Simulation summary

1. monoclinic HfO₂, Si_Hf-S_O pair, charge +1, spin 1/2, on the O site with 4 Hf at a mean 2.20 Å, about C1 symmetry, nucleus: S with 1 Si at 2.18 Å, 1 O at 2.35 Å and 3 Hf at 2.57 to 2.76 Å, part of the defect and with the most spin: r2SCAN on HSE06 geometries (remark: this charge is never the stable one) Voronoi spin population of the atom 0.472 electrons
2. 4H-SiC in P63mc, Cl on C's site next to P on Si's site, 4H polytype, charge -1, spin 1/2, on the hexagonal site of C and the quasi-cubic site of Si, about C1 symmetry, nucleus: Si with 3 C at 1.83 to 1.84 Å and 1 Cl at 2.41 Å, with the most spin: PBEsol on HSE06 geometries Voronoi spin population of the atom 0.243 electrons